First-principles data

PBE0-D3(BJ)//ωB97X-D3(BJ) run on dissociation of RuClBr into RuCl and Br in the gas phase (remark: not checked against measurements; includes a large, rough spin-orbit shift) finished: bond dissociation energy (BDE) at 0 K = 3.47 eV
PBE0-D3(BJ)//ωB97X-D3(BJ) run on gas-phase dissociation SiH3(iBu) → SiH2(iBu) + H (remark: not checked against measurements) finished: bond dissociation energy (BDE) at 0 K = 3.71 eV
CCSD(T)//ωB97X-D3(BJ) run on gas-phase dissociation AlMe(CF3) → Al(CF3) + CH3 (remark: not checked against measurements) finished: bond dissociation energy (BDE) at 0 K = 1.77 eV
CCSD(T)//ωB97X-D3(BJ) run on the gas-phase dissociation GeCl2(NH2) → GeCl(NH2) + Cl (remark: not checked against measurements) finished: bond dissociation energy (BDE) at 0 K = 1.86 eV
CCSD(T)//ωB97X-D3(BJ) run on cleavage of the BBr3–CO bond in gas-phase BBr3(CO) (remark: not checked against measurements) finished: bond dissociation energy (BDE) at 0 K = -0.01 eV
r²SCAN-D4//ωB97X-D3(BJ) run on dissociation of SeO(OH) into Se(OH) and O in the gas phase (remark: not checked against measurements) finished: bond dissociation energy (BDE) at 0 K = 4.34 eV
ωB97M-V//ωB97X-D3(BJ) run on dissociation of C6F6 into C6F5 and F in the gas phase, parent molecule: hexafluorobenzene (remark: not checked against measurements) finished: bond dissociation energy (BDE) at 0 K = 5.30 eV
PBE0-D3(BJ)//ωB97X-D3(BJ) run on the gas-phase dissociation AlH → Al + H (remark: not checked against measurements) finished: bond dissociation energy (BDE) at 0 K = 2.88 eV
CCSD(T)//ωB97X-D3(BJ) run on gas-phase dissociation SiH3CH2SiH2Me → SiH3CHSiH2CH3 + H, parent molecule: 1,3-disilabutane (remark: not checked against measurements) finished: bond dissociation energy (BDE) at 0 K = 4.19 eV
PBE0-D3(BJ)//ωB97X-D3(BJ) run on dissociation of SnI2 into SnI and I in the gas phase (remark: not checked against measurements) finished: bond dissociation energy (BDE) at 0 K = 2.69 eV
B2GP-PLYP-D3(BJ)//ωB97X-D3(BJ) run on cleavage of the SiH3–CH2 bond in gas-phase CH2SiH3, parent molecule: silylmethyl radical (remark: not checked against measurements) finished: bond dissociation energy (BDE) at 0 K = 4.12 eV
CCSD(T)//ωB97X-D3(BJ) run on gas-phase dissociation ZnCl(OEt) → Zn(OEt) + Cl (remark: not checked against measurements) finished: bond dissociation energy (BDE) at 0 K = 4.55 eV
r²SCAN-D4//ωB97X-D3(BJ) run on the gas-phase dissociation Ge(SiMe3)Cl3 → GeCl3 + SiMe3 (remark: not checked against measurements) finished: bond dissociation energy (BDE) at 0 K = 3.18 eV
CCSD(T)//ωB97X-D3(BJ) run on the gas-phase dissociation TaF3 → TaF2 + F (remark: not checked against measurements; a ground state's spin is unsure) finished: bond dissociation energy (BDE) at 0 K = 6.60 eV
PBE0-D3(BJ)//ωB97X-D3(BJ) run on dissociation of CH3OO into OCH3 and O in the gas phase, parent molecule: methylperoxyl radical (remark: not checked against measurements) finished: bond dissociation energy (BDE) at 0 K = 2.60 eV
PBE0-D3(BJ)//ωB97X-D3(BJ) run on gas-phase dissociation MoEtCl → MoCl + C2H5 (remark: not checked against measurements) finished: bond dissociation energy (BDE) at 0 K = 2.45 eV